Simulation summary

Formula & System & Theory & Remark & C 1s binding energy shift relative to C bonded to 3 H and N in gas-phase Ta(NMe2)5, with the work function of the adsorbate-free surface added [eV] \\
\hline
uncovered (0001) face of ruthenium & C atom (in C2H6N; bonded to 3 H and N; C-N 1.44 Å) of the adsorbed product of the step Ta(NMe2)5 → Ta(NMe2)4* + NMe2*, 0.99 nm⁻² coverage & PBEsol ΔSCF on r2SCAN+rVV10 geometries & not checked against measurements; the product may have lower forms & -0.03 \\